{"compound": "amorphous indium zinc oxide with an atomic In:Zn ratio of 5:1", "system": "In atom (neighbours O at 2.11, 2.13, 2.14, 2.19 and 2.24 Å; H at 1.92 Å; nearest metal In at 3.07 Å; 1.92 Å from the defect) at interstitial H (charge -1; as H on metal; nearest metals In at 1.9 Å, In at 1.9 Å, In at 2.1 Å, In at 3.0 Å and In at 3.2 Å)", "method": "LAK ΔSCF on r2SCAN geometries", "remark": "not checked against measurements; a learned potential made the glass; usually not the lowest form at this charge; without the cell's charged background, about 0.2 eV higher per unit of positive charge", "In 3d XPS binding energy shift vs. the mean over In atoms in the defect-free film [eV]": -0.25}
{"compound": "As2Se3", "space_group": "C2/m", "system": "interstitial Cl", "method": "DD-RSH-CAM", "nearest-neighbour Cl–Se distance, charge state +1 [angstrom]": 2.30, "nearest-neighbour Cl–Se distance, charge state -1 [angstrom]": 2.74}
{"compound": "gas-phase dissociation MoCp2Me → MoCp2 + CH3", "method": "PBE0-D3(BJ)//ωB97X-D3(BJ)", "remark": "not checked against measurements", "BDE at 0 K [eV]": 1.73}
{"compound": "SiO2", "space_group": "P3121", "system": "α-quartz structure, in tension along [0001], other stresses relaxed", "method": "r2SCAN", "remark": "not checked against measurements; in r2SCAN an instability sets in before the peak; the crystal gives way abruptly", "engineering strain corresponding to the ideal tensile strength [%]": 47.5}
{"compound": "Mo-for-Al substitution at the Σ5 (310)[001] symmetric tilt grain boundary in RuAl of CsCl type", "system": "replacing the least crowded aluminum atom, one solute atom for every 0.84 nm²", "method": "r2SCAN", "remark": "not checked against measurements", "bulk-to-segregation-site energy difference for the solute, substitutional in bulk RuAl as reference (negative = exothermic segregation) [eV]": 0.65}
{"compound": "CpIr(CO)2/purge/HI/purge/H2/purge recipe for thermal ALD of Ir on Ir(111)", "system": "doses: 10 Pa for 2 s then 100 Pa for 10 s then 100 Pa for 10 s, with 5 s purges", "method": "a mean-field microkinetic model on RPBE//rev-vdW-DF2 (worse than guessing on published processes)", "remark": "this model missed its lab check; the precursor already loosens a ligand as it lands; the model has no sink for the precursor's carbon, so any that stays limits growth; no growth of Ir, with solid C favoured; that may be false, as this functional puts deposition too far uphill", "net growth per cycle (GPC) of Ir at 200 °C [atoms/nm²]": 0.00, "net growth per cycle (GPC) of Ir at 300 °C [atoms/nm²]": 0.0059}
{"compound": "the gas-phase dissociation NFCl → NF + Cl", "method": "B2GP-PLYP-D3(BJ)//ωB97X-D3(BJ)", "remark": "not checked against measurements", "BDE at 0 K [eV]": 1.86}
{"compound": "dissociative electron attachment to gas-phase SiClBr2 yielding SiClBr⁻ + Br", "method": "r2SCAN-D4//ωB97X-D3(BJ)", "remark": "not checked against measurements", "thermochemical threshold at 0 K [eV]": 1.01}